First-principles data

[rev-vdW-DF2] surface reaction N2H4* → NH2NH* + H* on the (111) face of rhodium at an initial methylcyclopentadienyl (MeCp) coverage of 1.9 nm⁻², in-plane cell area 1.57 nm² (remark: this method missed its lab check on clean surfaces' barriers; any barrier to entering the layer is left out): saddle-point energy with respect to the gaseous reactant = -0.43 eV
[RPBE on r²SCAN geometries] Pd2Si (space group P-62m), Nb migration by the vacancy mechanism, on Pd's site, paired with a vacancy of Pd (remark: not checked against measurements; activation energies built on it missed their lab check): in-plane migration barrier, (001) plane = 1.65 eV, highest transition-state energy among the impurity hops, referenced to the ground-state impurity–vacancy complex = 1.65 eV
[r²SCAN+rVV10] GaN(0001), with OH on three in four of the top Ga atoms and H2O on the rest, reaction O-H* + AlMe3 → O-AlMe2* + CH4 (first ligand exchange), 1.05 nm² cell (remark: this method missed its lab check on barriers; other bonds change too; the polar slab has an unscreened field): Ea (relative to the adsorbed state) = 0.35 eV
[LAK on r²SCAN geometries] amorphous oxide of In and Ga in the atomic ratio 1:5, O atom (bonded to 1 In and 2 Ga; 3.89 Å from the defect) at an O vacancy holding one H (charge -1; as H on metal; the missing O was bonded to 1 In and 2 Ga; nearest metals In at 1.8 Å, Ga at 2.0 Å, Ga at 2.2 Å, Ga at 3.3 Å and Ga at 3.5 Å) (remark: such values missed their lab check; a learned potential made the glass; metals trap two of the electrons, and in HSE06 such forms are almost never as stable as charge +1): ¹⁷O C_Q = 5.72 MHz
[r²SCAN+rVV10] α-cristobalite SiO2(101) surface with 4.9 single silanol groups per nm², band of the antisymmetric C-H stretch of CH3 bonded to N (the lower in wavenumber of 2 such; 2 modes per cell) at the reacting site before the step O-Hf(C5H5)(NMe2)(OH)* + H2O → O-Hf(C5H5)(OH)2* + HNMe2 (earlier: HfCp(NMe2)3 binds at O-H and loses NMe2 as HNMe2, then H2O replaces the grafted group's NMe2 with OH, releasing HNMe2), in-plane cell area of 1.6 nm² (remark: not checked against measurements): IR intensity per cell with the field normal to the surface = 30 km/mol
[PBEsol + Kubo-Greenwood] RuAl (space group Pm-3m), randomly placed P atoms on Al sites, 2.8 per 100 lattice sites, or 6% of the Al sites, atoms at rest, averaged over directions: ρ0 = 4.9 μΩ·cm, ρ_res/c (c = defect concentration) = 1.7 μΩ cm per % of sites
[rev-vdW-DF2 + harmonic transition-state theory] C diffusion into the Al-terminated θ-CuAl2(001) surface, C areal density 1.4 nm⁻², from the energetically preferred site in the top 2.15 Å to that 2.15–5 Å below the surface (remark: not checked against measurements): lg(k/s⁻¹) at 200 °C = 8.1, lg(k/s⁻¹) at 300 °C = 9.0, lg(k/s⁻¹) at 400 °C = 9.6
[rev-vdW-DF2] atomic hydrogen adsorbed on the silicon-terminated (021) surface of ZrSi2, c < a < b setting, H coverage 1.6 nm⁻², lowest-energy site (remark: this method missed its lab check on pure metals): E_ads(H) vs. ½ H2(g) (exothermic if < 0) = -0.48 eV